We ran PBEsol on HfBaSbP (space group Cm, #8) and found that its aggregate compressional wave velocity VP is 3.816 km/s, its polycrystalline shear wave velocity is 2.107 km/s and its ΘD (elastic) is 232.8 K. We ran r2SCAN on CdCN2 (space group R-3m, #166) (uniaxially strained by +0.75% along [1-100]) and found that its total energy per atom referenced to zero strain is 0.142 meV atom⁻¹ and its applied uniaxial stress (σ > 0 for tension) is 0.593 GPa. We ran PBEsol on Lu3LaN2Se2F2 (space group Cm, #8) (-0.5% (010) biaxial strain) and found that its lowest q = 0 optical phonon frequency ν_opt (minus sign if imaginary) is 64.58 1/cm, its mean electronic dielectric constant ε∞ is 6.339 and its mean long-wavelength refractive index is 2.518. When Pt3Ru2 (space group R-3m, #166) (+1.6% (0001) biaxial strain) is calculated with PET-OMat-S (machine-learned potential), the volume is 15.2 Å³/atom. When NbTa5N6 (space group I4/mmm, #139) is calculated with PET-OMAD-S (machine-learned potential), the volume is 12.4 Å³/atom. We ran r2SCAN+SOC on IrAlLi2O4 (space group P2/m, #10) (ε_biax = +2% in the (100) plane, all other strains zero) and found that its total energy per atom referenced to zero strain is 9.849 meV atom⁻¹ and its mean in-plane stress σ∥ (positive = tensile) is 8.473 GPa. When GaPtLaMg2 (space group I4mm, #107) is calculated with PET-MAD-S 1.6 (machine-learned potential), the volume is 22.1 Å³/atom. We ran HSE06 on Sc2CH2 (space group P-3m1, #164) and found that its lowest q = 0 optical phonon frequency ν_opt (minus sign if imaginary) is 218.0 1/cm. When Sn3Se2Te4 (space group P-3m1, #164) is calculated with rev-vdW-DF2, the D(E) averaged from about 0.2 eV below to about 0.2 eV above EF is 0.620 states/eV per atom. We ran r2SCAN+D3(BJ) on SiTeS4 (space group P2/m, #10) (remark: without LO-TO splitting) and found that its highest optical phonon frequency at Γ is 436 1/cm. We ran PET-MAD-S 1.6 (machine-learned potential) on IrNaS2 (space group R3m, #160) and found that its lowest q = 0 optical phonon frequency ν_opt (minus sign if imaginary) is 118.2 1/cm. When delafossite AlCuO2 (space group R-3m, #166) (uniaxially strained by +1.6% along [11-20]) is calculated with HSE06+BSE, the spectral position of the lowest-energy bright exciton is 3.578 eV and the BSE refractive index at 589 nm is 2.462.